Simulation summary

Rh (Fm-3m), solute Co on the (111) surface, unreconstructed, with the B step (close-packed, with a triangular microfacet), on the vicinal (332) surface with terraces 12.3 Å wide, one Co per 8.0 Å of step by RPBE on rescaled PBEsol geometries (remark: the same calculation in r2SCAN+rVV10 missed its lab check) => step binding energy (most stable step site vs. most stable terrace site, positive if the step is favored) 0.10 eV, change in step energy per unit length on moving Co from the terrace to the step -13 meV/Å, log10 enrichment factor of the preferred step site over the preferred terrace site from dilute-limit Boltzmann statistics at 25 °C 1.7, log10 enrichment factor of the preferred step site over the preferred terrace site from dilute-limit Boltzmann statistics at 200 °C 1.1, log10 enrichment factor of the preferred step site over the preferred terrace site from dilute-limit Boltzmann statistics at 400 °C 0.8
molybdenum (Mo) (#229), Pb impurity on the (110) surface, on unreconstructed stepped (5 4 -1) with 11.5 Å terraces and step edges parallel to [1-11], one Pb every 8.1 Å along the step direction by PBEsol (remark: the same calculation in r2SCAN+rVV10 missed its lab check) => step binding energy (most stable step site vs. most stable terrace site, positive if the step is favored) 0.29 eV, change in step energy per unit length on moving Pb from the terrace to the step -36 meV/Å, log10 enrichment factor of the preferred step site over the preferred terrace site from dilute-limit Boltzmann statistics at 25 °C 4.9, log10 enrichment factor of the preferred step site over the preferred terrace site from dilute-limit Boltzmann statistics at 200 °C 3.1, log10 enrichment factor of the preferred step site over the preferred terrace site from dilute-limit Boltzmann statistics at 400 °C 2.2
aluminum (Al) (#225), Cu impurity on the (111) surface, unreconstructed stepped (332) slab, type-B close-packed step edge with a triangular microfacet, terraces 13.1 Å across, 8.5 Å of step per Cu atom by PBEsol (remark: the same calculation in r2SCAN+rVV10 missed its lab check) => step binding energy (most stable step site vs. most stable terrace site, positive if the step is favored) 0.17 eV, change in step energy per unit length on moving Cu from the terrace to the step -20 meV/Å, log10 enrichment factor of the preferred step site over the preferred terrace site from dilute-limit Boltzmann statistics at 25 °C 2.9, log10 enrichment factor of the preferred step site over the preferred terrace site from dilute-limit Boltzmann statistics at 200 °C 1.8, log10 enrichment factor of the preferred step site over the preferred terrace site from dilute-limit Boltzmann statistics at 400 °C 1.3
titanium nitride (TiN) (#225), Cu adatom on the (100) surface, on unreconstructed stepped (501) with 10.5 Å terraces and step edges parallel to [010], one Cu every 8.4 Å along the step direction by PBEsol (remark: the same calculation in r2SCAN+rVV10 missed its lab check) => step binding energy (most stable step site vs. most stable terrace site, positive if the step is favored) 1.38 eV, change in step energy per unit length on moving Cu from the terrace to the step -164 meV/Å, log10 enrichment factor of the preferred step site over the preferred terrace site from dilute-limit Boltzmann statistics at 25 °C 23.4, log10 enrichment factor of the preferred step site over the preferred terrace site from dilute-limit Boltzmann statistics at 200 °C 14.7, log10 enrichment factor of the preferred step site over the preferred terrace site from dilute-limit Boltzmann statistics at 400 °C 10.3